DFT results

the reaction SiH2SiH2* → 2 SiH2* on Si-terminated tetragonal WSi2(112) by r2SCAN+rVV10//rev-vdW-DF2 (remark: the same calculation in rev-vdW-DF2 missed its lab check) → intrinsic activation energy of the surface step, from the adsorbed reactant 0.89 eV
freestanding (112)-oriented tetragonal HfO₂ (P42/nmc) thin film with a thickness of 4 cation layers, indexed on a 3.6 × 3.6 × 5.2 Å cell, bare by PBEsol on r2SCAN+rVV10 geometries (remark: not checked against measurements; the film left that phase as it relaxed, and what it became depends on the search) → surface excess energy per unit area relative to the parent crystal, averaged over both sides 1.374 J/m^2, energy with respect to the bulk monoclinic (P21/c) phase 914.2 meV per cation, absolute electrostatic potential energy difference between the vacuum regions on either side of the slab 0.00 eV